Computed values

We ran r2SCAN+rVV10 on monoclinic CuH2F4 in P21/c, monoclinic and found that its theoretical band gap is 2.1 eV. We ran an optimally tuned hybrid with spin-orbit coupling on orthorhombic Na2CuAlP2 in Ibam, orthorhombic and found that its theoretical band gap is 2.1 eV. When In2AlBr6 in P-4 is calculated with r2SCAN+rVV10, the theoretical band gap is 2.6 eV. We ran DD-RSH-CAM on rhombohedral K4BeP2 in R-3m, rhombohedral and found that its theoretical band gap is 2.6 eV. We ran HSE06 on K2SbBr6 in P21/c and found that its theoretical band gap is 0.0 eV. When Tl2Pt3Se4 in P2/m is calculated with HSE06, the theoretical band gap is 0.8 eV. We ran r2SCAN+U on monoclinic Cs3V7O16 in Cm, monoclinic and found that its theoretical band gap is 0.2 eV. When rhombohedral BeNiO3 in R3m, rhombohedral is calculated with HSE06, the theoretical band gap is 1.6 eV. We ran DD-r2SCANH with spin-orbit coupling on KLi2AuO2 in Pnnm and found that its theoretical band gap is 4.2 eV. We ran GW (G₀W₀@HSE06) on anti-Ruddlesden-Popper Ba4Bi2O and found that its theoretical band gap is 1.5 eV. When hexagonal ThIr3B2 in P6/mmm, hexagonal is calculated with r2SCAN, the theoretical band gap is 0.0 eV. Experiment gives ThIr3B2 (P6/mmm) a band gap of 0 eV (hP6 (CaCu5 type), a metal, no gap). We ran r2SCAN+rVV10 on rhombohedral Pd3Sn2P2 in R-3m, rhombohedral and found that its theoretical band gap is 0.0 eV. When HfNCl in R-3m is calculated with HSE06, the theoretical band gap is 3.2 eV. Measurements on it find a band gap of 3.5 eV (β, indirect, approximate). When monoclinic ThTe2Se in P21/m, monoclinic is calculated with HSEsol, the theoretical band gap is 1.3 eV. We ran r2SCAN on NaHfSe2 in P-3m1 and found that its theoretical band gap is 0.0 eV. When KCaInAs2 in I-4m2 is calculated with HSEsol, the theoretical band gap is 0.7 eV.